DFT results

formula; space group; case; method; remark; result
LiInO2(0001) surface; #166; -; DFT (r2SCAN); -; IP 4.60 eV
Ca2Bi2O7; #152; -; DFT (r2SCAN); -; K_0 118 GPa
Hf6TlB8Bi3; #187; -; r2SCAN+rVV10; -; volume per atom 15.0 Å^3/atom
TiW2B4; #71; -; DFT (r2SCAN); -; volume per atom 9.5 Å^3/atom
In(SeO4)(OH); #14; -; HSE06+D3; -; calculated band gap 4.64 eV
MnMoN2; Pbcm; -; DFT (r2SCAN); -; magnetic moment per atom 0.00 μB per atom
Se2S7; #144; As on the Se site; r2SCAN+rVV10, against HSE06's band edges; -; "E_C − E_D 2.65 eV; acceptor ionization energy ΔE_A from the valence band edge 1.84 eV; ionisation energy of the defect's deepest level with respect to the closer band edge 1.10 eV; peak position of the acceptor luminescence band 1.62 eV; classical capture barrier 2.90 eV"
MgInSbTe; #31; -; r2SCAN+rVV10; -; magnetic moment per atom 0.00 μB per atom
ScNiPd4Pt8; P-1; (12-1) surface; DFT (r2SCAN); -; surface energy γ 1.62 J/m²
Pd2AlO6; #10; -; DFT (r2SCAN); -; "D_calc 6.20 g cm⁻³; E_hull (compound itself excluded from the hull) 92 meV atom⁻¹; E_coh 4.33 eV per atom; density of states at the Fermi level 0.34 per eV per atom"
Zn2AuO3; P2/m; -; DFT (r2SCAN); -; calculated band gap 0.00 eV
KLi11Au6Sn6; #164; -; r2SCAN+rVV10, with faces that a learned potential relaxed and DFT didn't; -; 5 nm particle formation energy from slabs optimized with a machine learning potential rather than DFT -0.360 eV per atom
Cu2AuPS4(2 1 3) surface; #121; -; r2SCAN+rVV10; may be polar; surface energy γ 0.48 J/m²
ScHfZr2N4(01-18) surface; #166; -; DFT (r2SCAN); -; surface energy γ 1.58 J/m²
Mg3Hg4Si3S13(1 1 1) surface; #218; -; r2SCAN+rVV10; perhaps lowered by a distortion; surface energy γ 0.22 J/m²
CaSnSe2; #166; -; r2SCAN+rVV10; -; "D_calc 4.91 g cm⁻³; E_hull (compound itself excluded from the hull) 73 meV atom⁻¹; E_coh 4.11 eV per atom"